Calculated properties

HfNbSb (I4/mmm) / r2SCAN / shear elastic modulus 37.5 GPa / Young's modulus of elasticity 103 GPa / Poisson ratio (ν) 0.37 / density 10.4 g/cm^3 / bulk modulus 132 GPa / A^U 6.8
Bi2Sn2Te5 (P-3m1) / r2SCAN+rVV10 / shear elastic modulus 18.2 GPa / Young's modulus of elasticity 45.6 GPa / Poisson ratio (ν) 0.25 / density 7.04 g/cm^3 / bulk modulus 28.3 GPa / A^U 2.1
Fe2 Nb1 O24 P6 Ti3 (P1) / r2SCAN+U / shear elastic modulus 39.9 GPa / Young's modulus of elasticity 109 GPa / Poisson ratio (ν) 0.37 / density 3.37 g/cm^3 / bulk modulus 135 GPa / A^U 1.6
SrZnPdF6 (P312) / r2SCAN / shear elastic modulus 21.9 GPa / Young's modulus of elasticity 59.5 GPa / Poisson ratio (ν) 0.36 / density 4.58 g/cm^3 / bulk modulus 69.0 GPa / A^U 1.3
In8 Ni4 Y1 (I4/mmm) / r2SCAN / shear elastic modulus 43.7 GPa / Young's modulus of elasticity 114 GPa / Poisson ratio (ν) 0.31 / density 8.57 g/cm^3 / bulk modulus 98.2 GPa / A^U 0.13
Ca3 Mg2 Zn2 (C2/m) / r2SCAN / shear elastic modulus 14.7 GPa / Young's modulus of elasticity 38.2 GPa / Poisson ratio (ν) 0.30 / density 2.63 g/cm^3 / bulk modulus 31.8 GPa / A^U 2.3
La5 P8 Y3 (R-3m) / r2SCAN+rVV10 / shear elastic modulus 53.0 GPa / Young's modulus of elasticity 131 GPa / Poisson ratio (ν) 0.23 / density 4.86 g/cm^3 / bulk modulus 81.5 GPa / A^U 0.54
SrLaNi2Sb2 (P-3m1) / r2SCAN / shear elastic modulus 32.2 GPa / Young's modulus of elasticity 84.0 GPa / Poisson ratio (ν) 0.31 / density 6.60 g/cm^3 / bulk modulus 69.6 GPa / A^U 0.35